Calculated properties

When the gas-phase dissociative ionization e⁻ + Si(NMe2)3(OMe) → Si(NMe2)2(OMe) + NMe2⁺ + 2 e⁻ is calculated with ωB97M-V//ωB97X-D3(BJ) (remark: not checked against measurements; a ground state's spin is unsure; the ion is taken intact, though it has a lower isomer), the thermochemical threshold energy at 0 K is 13.20 eV.
When a full inhibitor layer of bis(dimethylamino)dimethylsilane (bound by SiMe2(NMe2)2 + H* → SiC4H12N* + C2H7N) on a-SiO₂ slab with 4.1 surface OH per nm² (supercell area 1.45 nm², surface density 2.1 molecules per nm²) is calculated with r²SCAN+rVV10 (remark: one patch of a glass that a learned potential made; the slab has a lower form), the mean length of the Si-O bonds to the surface is 1.68 Å, the mean Bader charge of a molecule's largest adsorbed fragment is 0.88 e and the change in the cell's dipole moment from the uninhibited surface (positive if its positive end points outward) is 0.51 e Å.
When IrAl [Pm-3m, no. 221] is calculated with PBEsol + non-self-consistent spin-orbit coupling on rescaled r²SCAN geometries (remark: not checked against measurements), the bulk ballistic conductance per area at 300 K (along [001]) is 0.326 ×10¹⁵ S/m².
When tetrakis(dimethylamido)molybdenum adsorbed on a full inhibitor layer of acetylacetone (enol) (bound by Hacac + OH* → C5H7O2* + H2O; 3.6 per nm²), less one molecule per cell, on amorphous Al2O3 with 7.2 OH per nm² (1.11 nm² cell) is calculated with transition-state theory on optB88-vdW//r²SCAN+rVV10 (remark: not checked against measurements; one patch of a glass that a learned potential made; the slab has a lower form; with estimated vibrations), the Arrhenius activation energy of molecular desorption (250 °C) is 0.93 eV, the log10 of the rate constant of molecular desorption in s⁻¹ (150 °C) is 7.6, the log10 of the rate constant of molecular desorption in s⁻¹ (250 °C) is 9.7 and the log10 of the rate constant of molecular desorption in s⁻¹ (350 °C) is 11.1.
When monoclinic P21/c HfO₂ with 6.25% cation-site Sr doping and 3.12% of O sites vacant for charge compensation (in-plane lattice fixed to the polar phase's (001) plane at +2% biaxial strain, most stable orientation of this phase, one Hf₃₀Sr₂O₆₂ special quasirandom structure) is calculated with DFT (PBEsol) (remark: not checked against measurements), the shortest edge of the pseudocubic cell is 5.123 Å, the middle edge of the pseudocubic cell is 5.153 Å and the longest edge of the pseudocubic cell is 5.359 Å.
We ran transition-state theory on optB88-vdW//r²SCAN+rVV10 on the reaction Ru(EtCp)2 → C14H17Ru* + H* (by C-H scission; Ru(EtCp)2 = bis(ethylcyclopentadienyl)ruthenium) at a full inhibitor layer of acetylacetone (enol) (bound by Hacac → C5H7O2* + ½ H2; 2.7 per nm²), less one molecule per cell, on bare Co(0001) slab (at a gas pressure of 10 Pa, in a 1.47 nm² simulation cell) (remark: not checked against measurements; an unconfirmed saddle; the inhibitors move aside, over an unknown barrier; with estimated vibrations) and found that its Arrhenius activation energy of the reaction from the adsorbed state (250 °C) is 0.61 eV, its log10 of the rate constant of the reaction from the adsorbed state in s⁻¹ (250 °C) is 7.2, its log10 of the reverse rate constant in s⁻¹ (250 °C) is 8.7 and its log10 of the reaction probability per collision (250 °C) is -1.1.
When a Zn atom (neighbours O at 1.91, 1.99, 2.04 and 2.18 Å; H at 1.73 Å; nearest metal Zn at 2.84 Å; 1.73 Å from the defect) at interstitial H (charge 0; as H on metal; nearest metals Zn at 1.7 Å, Zn at 1.8 Å, Zn at 2.9 Å, Zn at 3.2 Å and Zn at 3.2 Å) in a-In-Zn-O (cation ratio In:Zn = 1:5) is calculated with HSE06 on r²SCAN geometries (remark: a learned potential made the glass; the isotropic part lacks core polarization; this form is never the stable one in HSE06), the isotropic ⁶⁷Zn hyperfine coupling is -31.0 MHz, the principal ⁶⁷Zn hyperfine value (smallest in size) is -15.0 MHz, the principal ⁶⁷Zn hyperfine value (middle in size) is -33.5 MHz and the principal ⁶⁷Zn hyperfine value (largest in size) is -44.4 MHz.
When rutile TiO2 with 2 Al for Ti and 1 O vacancy in 8 formula units (lowest arrangement found, (110) film clamped to the lattice of RuO2, space group Cm) is calculated with DFT (LDA) (remark: not checked against measurements), the calculated band gap is 2.17 eV.